Computed values

| Crystal | Case | Method | Remark | Local spin population from Voronoi analysis [electrons] |
|---|---|---|---|---|
| Si | interstitial Tc atom ($\mathrm{Tc_{i}}$), charge -1, spin 1, about Td symmetry, nucleus: Si with 4 Si at 2.35 to 2.36 Å, 5.93 Å from the atom with the most spin, mean of 12 alike | r²SCAN on HSE06 geometries | sensitive to the k-mesh | 0.010 |
| 4H-SiC | Mg-vacancy pair ($\mathrm{Mg_{Si}}$–$\mathrm{V_{C}}$), 4H polytype, charge -1, spin 1/2, on the hexagonal site of C and the quasi-cubic site of Si, about Cs symmetry, nucleus: Si with 4 C at 1.88 to 1.89 Å, 3.01 Å from the atom with the most spin | r²SCAN on HSE06 geometries | - | 0.021 |